Simulation summary

Compound & Symmetry & Method & Result & lab value \\
\hline
LaInS3 & Pnma & DFT-r2SCAN & density 5.23 g/cm³; energy above competing phases 20 meV/atom; cohesive energy 4.67 eV/atom & LaInS3 (orthorhombic, Pbam): density 4.73 g/cm³ (directly measured density) \\
CaAcZn2 & Fm-3m & DFT-r2SCAN & density 6.03 g/cm³; energy above competing phases -21 meV/atom; cohesive energy 2.42 eV/atom; states at Fermi level 0.63 per eV per atom & - \\
V8Ru & R-3 & DFT-r2SCAN & density 7.11 g/cm³; energy above competing phases 0 meV/atom; cohesive energy 5.03 eV/atom; states at Fermi level 1.18 per eV per atom & - \\
Ba4Sc3O10 & I4/mmm & DFT-r2SCAN & density 5.35 g/cm³; energy above competing phases 91 meV/atom; cohesive energy 5.89 eV/atom; states at Fermi level 0.64 per eV per atom & - \\
TiTeS & P21/m & r2SCAN+D4 & density 4.66 g/cm³; energy above competing phases 27 meV/atom; states at Fermi level 0.23 per eV per atom & - \\
Hf2ZrGe2 & P4/mbm & DFT-r2SCAN & density 10.38 g/cm³; energy above competing phases 29 meV/atom; cohesive energy 6.02 eV/atom; states at Fermi level 0.68 per eV per atom & - \\
MgZr(BO3)2 & R-3 & DFT-r2SCAN & density 3.91 g/cm³; energy above competing phases 16 meV/atom; cohesive energy 6.72 eV/atom & - \\
BaPdAs & P213 & DFT-r2SCAN & density 6.77 g/cm³; energy above competing phases 5 meV/atom; cohesive energy 4.07 eV/atom; states at Fermi level 0.28 per eV per atom & - \\